Simulation summary

## Ta-Nb-Ni compound Ta₃NbNi₂ (Fd3̄m)
r2SCAN meta-GGA results
formation energy from the elements: 0.0 eV per atom

## rhodium monoarsenide (Pnma)
r2SCAN meta-GGA results
formation energy from the elements: -0.5 eV per atom